Relaxed structures from a DFT study of the reaction O-H* + SiH2(NEt2)2 → O-SiH2(NEt2)* + HNEt2 (first ligand exchange) on hydroxylated anatase TiO2(001), with 4.7 terminal OH per nm²

They can include metastable forms and reference structures, such as a clean host or a free molecule. Learned potentials proposed many of the starting structures, and made any amorphous part.

A slab (C4H23NO78SiTi36), relaxed in r2SCAN+rVV10 with the first 63 atoms held:
143
Lattice="11.3252 0 0 0 11.3252 0 0 0 30" pbc="T T F"
H 8.209 0.358 6
H 1.219 0.565 6.51
H 5.074 3.08 6.616
O 7.602 0.597 6.709
H 11.316 2.146 6.725
O 0.296 0.587 6.818
O 3.492 0.589 6.821
H 3.692 1.567 6.768
H 7.426 2.144 6.76
O 11.254 3.138 6.788
O 4.137 3.077 6.883
O 7.269 3.125 6.881
O 0.017 5.879 7.621
O 3.733 5.895 7.627
O 7.56 5.909 7.598
O 11.28 9.149 7.622
O 3.805 9.166 7.598
O 7.571 9.197 7.658
Ti 11.31 4.165 8.206
Ti 3.755 10.856 8.22
Ti 7.536 10.867 8.233
Ti 3.772 4.221 8.28
Ti 7.527 4.213 8.252
Ti 11.322 10.812 8.269
Ti -0.001 7.499 8.414
Ti 3.772 7.538 8.405
Ti 7.549 7.511 8.417
O 9.453 11.131 8.65
O 5.666 11.151 8.643
O 1.91 3.917 8.657
O 9.411 4.004 8.693
O 5.644 4.198 8.778
O 5.663 7.532 8.775
O 9.434 7.519 8.785
O 1.884 7.566 8.78
O 1.871 10.9 8.752
O 3.765 3.738 10.233
O 7.541 3.722 10.218
O 11.323 3.737 10.187
O 7.551 11.246 10.197
O 11.315 11.25 10.237
O 3.781 11.277 10.204
O 3.774 7.502 10.328
O 7.546 7.479 10.333
O 11.324 7.494 10.337
Ti 1.874 3.714 10.639
Ti 9.431 3.734 10.633
Ti 5.655 11.305 10.639
Ti 9.438 11.298 10.65
Ti 5.659 3.75 10.664
Ti 1.887 7.501 10.727
Ti 5.658 7.518 10.728
Ti 9.437 7.51 10.728
Ti 1.89 11.271 10.658
O 1.876 1.839 11.058
O 5.665 1.846 11.06
O 9.434 1.844 11.06
O 1.883 5.615 11.093
O 5.657 5.632 11.125
O 9.435 5.617 11.103
O 1.894 9.389 11.119
O 5.66 9.404 11.093
O 9.427 9.398 11.096
O 5.645 11.299 12.625
O 9.438 11.284 12.609
O 1.886 3.728 12.672
O 5.651 3.729 12.69
O 9.43 3.723 12.682
O 1.879 7.51 12.675
O 5.669 7.521 12.699
O 9.424 7.507 12.697
O 1.89 11.293 12.656
Ti 1.883 9.415 13.038
Ti 5.654 9.417 13.028
Ti 9.435 9.405 13.028
Ti 5.649 1.843 13.108
Ti 9.431 1.835 13.078
Ti 1.888 1.861 13.104
Ti 1.88 5.611 13.102
Ti 5.661 5.592 13.119
Ti 9.434 5.58 13.126
O 3.77 9.424 13.429
O 11.32 9.414 13.43
O 7.545 9.462 13.42
O 0.002 1.829 13.509
O 7.546 1.843 13.518
O 3.779 5.639 13.534
O 3.763 1.836 13.554
O 7.539 5.625 13.565
O 11.316 5.614 13.55
O 9.443 1.434 14.973
O 5.674 1.593 15.044
O 1.894 5.982 15.013
O 1.883 9.371 14.99
O 5.659 9.435 14.976
O 9.431 9.426 14.98
O 1.855 1.694 15.088
O 5.64 5.746 15.126
O 9.434 5.766 15.105
Ti 3.77 9.425 15.349
Ti 7.543 9.432 15.331
Ti 11.319 9.396 15.35
Ti 3.777 1.433 15.544
Ti 7.557 1.4 15.485
Ti 11.319 1.389 15.469
Ti 7.547 6.038 15.542
Ti 0.008 6.067 15.53
Ti 3.773 6.088 15.499
O 7.542 7.73 16.036
O 3.818 7.764 16.119
O 11.282 7.763 16.146
O 0.029 11.044 16.13
O 3.745 11.049 16.142
O 7.543 11.042 16.158
O 7.777 2.527 16.842
O 10.963 2.543 16.865
H 7.616 3.497 16.949
O 3.841 2.465 16.956
H 3.782 3.457 17.041
H 0.061 4.064 17.01
O 0.239 5.046 16.967
O 3.457 5.012 16.964
H 10.026 2.55 17.13
O 7.545 5.129 17.126
H 2.53 5.031 17.261
H 5.804 8.451 17.873
H 8.907 8.617 18.139
H 9.808 7.146 18.407
H 6.924 9.665 18.525
Si 7.769 5.449 18.757
C 6.181 8.909 18.79
C 9.101 7.832 18.883
H 9.046 4.764 19.067
N 7.875 7.088 19.169
H 5.354 9.428 19.278
H 6.603 4.863 19.455
C 6.754 7.847 19.722
H 10.691 8.927 19.836
H 5.968 7.133 19.98
C 9.751 8.447 20.114
H 9.117 9.209 20.57
H 7.061 8.316 20.663
H 9.961 7.681 20.863

A slab (C4H23NO78SiTi36), relaxed in r2SCAN+rVV10 with the first 63 atoms held:
143
Lattice="11.3252 0 0 0 11.3252 0 0 0 30" pbc="T T F"
H 8.209 0.358 6
H 1.219 0.565 6.51
H 5.074 3.08 6.616
O 7.602 0.597 6.709
H 11.316 2.146 6.725
O 0.296 0.587 6.818
O 3.492 0.589 6.821
H 3.692 1.567 6.768
H 7.426 2.144 6.76
O 11.254 3.138 6.788
O 4.137 3.077 6.883
O 7.269 3.125 6.881
O 0.017 5.879 7.621
O 3.733 5.895 7.627
O 7.56 5.909 7.598
O 11.28 9.149 7.622
O 3.805 9.166 7.598
O 7.571 9.197 7.658
Ti 11.31 4.165 8.206
Ti 3.755 10.856 8.22
Ti 7.536 10.867 8.233
Ti 3.772 4.221 8.28
Ti 7.527 4.213 8.252
Ti 11.322 10.812 8.269
Ti -0.001 7.499 8.414
Ti 3.772 7.538 8.405
Ti 7.549 7.511 8.417
O 9.453 11.131 8.65
O 5.666 11.151 8.643
O 1.91 3.917 8.657
O 9.411 4.004 8.693
O 5.644 4.198 8.778
O 5.663 7.532 8.775
O 9.434 7.519 8.785
O 1.884 7.566 8.78
O 1.871 10.9 8.752
O 3.765 3.738 10.233
O 7.541 3.722 10.218
O 11.323 3.737 10.187
O 7.551 11.246 10.197
O 11.315 11.25 10.237
O 3.781 11.277 10.204
O 3.774 7.502 10.328
O 7.546 7.479 10.333
O 11.324 7.494 10.337
Ti 1.874 3.714 10.639
Ti 9.431 3.734 10.633
Ti 5.655 11.305 10.639
Ti 9.438 11.298 10.65
Ti 5.659 3.75 10.664
Ti 1.887 7.501 10.727
Ti 5.658 7.518 10.728
Ti 9.437 7.51 10.728
Ti 1.89 11.271 10.658
O 1.876 1.839 11.058
O 5.665 1.846 11.06
O 9.434 1.844 11.06
O 1.883 5.615 11.093
O 5.657 5.632 11.125
O 9.435 5.617 11.103
O 1.894 9.389 11.119
O 5.66 9.404 11.093
O 9.427 9.398 11.096
O 5.646 11.301 12.625
O 9.439 11.283 12.607
O 1.887 3.728 12.673
O 5.653 3.73 12.69
O 9.429 3.722 12.682
O 1.875 7.511 12.673
O 5.672 7.522 12.7
O 9.425 7.507 12.697
O 1.891 11.294 12.657
Ti 1.883 9.415 13.039
Ti 5.656 9.42 13.03
Ti 9.436 9.404 13.029
Ti 5.654 1.846 13.11
Ti 9.435 1.832 13.077
Ti 1.892 1.862 13.105
Ti 1.878 5.613 13.098
Ti 5.661 5.595 13.119
Ti 9.432 5.578 13.124
O 3.77 9.422 13.427
O 11.32 9.416 13.431
O 7.548 9.463 13.422
O 0.002 1.832 13.51
O 7.547 1.847 13.522
O 3.778 5.64 13.528
O 11.313 5.609 13.548
O 3.765 1.839 13.558
O 7.54 5.628 13.565
O 9.445 1.406 14.966
O 5.677 1.591 15.048
O 1.893 5.993 15.003
O 1.884 9.367 14.989
O 5.66 9.434 14.976
O 9.431 9.424 14.983
O 1.856 1.685 15.089
O 5.638 5.747 15.125
O 9.433 5.75 15.11
Ti 3.771 9.422 15.347
Ti 7.547 9.432 15.334
Ti 11.321 9.39 15.353
Ti 3.779 1.43 15.547
Ti 7.561 1.401 15.486
Ti 11.318 1.378 15.469
Ti 7.551 6.038 15.544
Ti 0.009 6.056 15.527
Ti 3.769 6.087 15.491
O 7.532 7.73 16.039
O 3.817 7.763 16.12
O 11.284 7.752 16.138
O 0.036 11.036 16.135
O 3.748 11.046 16.145
O 7.531 11.041 16.164
O 7.813 2.541 16.828
O 10.946 2.534 16.856
O 3.431 5.008 16.946
O 3.841 2.463 16.959
H 3.775 3.454 17.041
H 7.653 3.509 16.955
H 0.072 4.043 16.995
O 0.271 5.022 16.951
H 10.003 2.549 17.101
O 7.511 5.136 17.133
H 2.495 5.015 17.218
H 9.461 8.146 17.927
H 5.352 7.438 18.177
H 6.344 8.869 18.299
H 8.466 9.528 18.424
Si 7.145 5.487 18.734
C 9.091 8.708 18.785
H 5.775 4.956 18.916
C 6.018 7.979 18.855
N 7.171 7.129 19.151
H 9.946 9.156 19.296
H 8.17 4.779 19.532
C 8.332 7.792 19.74
H 4.396 9.036 19.81
H 9.008 7.017 20.108
C 5.238 8.401 20.093
H 4.852 7.525 20.615
H 8.013 8.363 20.62
H 5.859 8.968 20.788
